Ti2NbSi6 (space group C222), (001) surface, 19.7 Å film by DFT-PBEsol -> DOS within ~0.2 eV of EF 0.444 states/eV per atom
Nb2O3 (space group C2/c) by DFT-HSE06 -> DOS within ~0.2 eV of EF 0.143 states/eV per atom
MgNi2In (space group P63/mmc) by DFT-r2SCAN -> DOS within ~0.2 eV of EF 0.593 states/eV per atom
ordered W0.4Mo0.6, (110)-oriented slab, roughly 9 Å in thickness, outermost Mo sites occupied by Co by DFT-HSE06 (remark: doubtful: the result may owe much to the strain of another method's geometry) -> DOS within ~0.2 eV of EF 0.475 states/eV per atom, electron spin polarization in an energy window around EF 3.83 %, maximum spin magnetic moment on a single atom 1.990 μ_B
BaAu3Ge (100) surface (space group I4mm), 11.9 Å slab by DFT-HSE06 -> DOS within ~0.2 eV of EF 0.339 states/eV per atom
CeIr2Ge2 (space group P4/nmm) by DFT-r2SCAN -> DOS within ~0.2 eV of EF 0.618 states/eV per atom, electron spin polarization in an energy window around EF 36.37 %, maximum spin magnetic moment on a single atom 0.752 μ_B
MnMoP2 (11-20) surface (space group P63/mmc), 8.0 Å slab by DFT-PBEsol (remark: doubtful) -> DOS within ~0.2 eV of EF 0.805 states/eV per atom, electron spin polarization in an energy window around EF -7.97 %, maximum spin magnetic moment on a single atom 1.356 μ_B
ScZr2Zn6, (10-10)-oriented slab, thickness ≈ 13 Å, indexed as {11-20} in the underlying hexagonal cell, In substituted for the outermost Zn by BEEF-vdW -> DOS within ~0.2 eV of EF 0.823 states/eV per atom
Co2Pd2Ni (11-20) surface (space group R3m), 5.2 Å slab by DFT-HSE06 (remark: doubtful: the run may have ended in a false, metastable or unconverged electronic or spin state) -> DOS within ~0.2 eV of EF 0.261 states/eV per atom, electron spin polarization in an energy window around EF -3.81 %, maximum spin magnetic moment on a single atom 2.241 μ_B
Ir4Al (space group I4/m) by DFT-r2SCAN -> DOS within ~0.2 eV of EF 0.712 states/eV per atom
kotulskite (PdTe) (space group P63/mmc), (11-20) surface, 10.4 Å slab by DFT-PBEsol -> DOS within ~0.2 eV of EF 0.585 states/eV per atom
Ti2In5 (100) surface (space group P4/mbm), 14.9 Å slab by DFT-r2SCAN -> DOS within ~0.2 eV of EF 0.816 states/eV per atom
EuIrSn2 (space group Cmcm), (010) surface, 11.0 Å film by DFT-PBEsol (remark: doubtful) -> DOS within ~0.2 eV of EF 1.344 states/eV per atom
BaMgAg (100) surface (space group P4/nmm), 7.0 Å slab by HSE12s (remark: doubtful) -> DOS within ~0.2 eV of EF 0.752 states/eV per atom
Ti5WCo4 (space group P4/mmm) by vdW-DF -> DOS within ~0.2 eV of EF 1.061 states/eV per atom
La5Ag4Cu (space group P4/mmm), (110) surface, 10.4 Å film by DFT-HSE06 -> DOS within ~0.2 eV of EF 0.828 states/eV per atom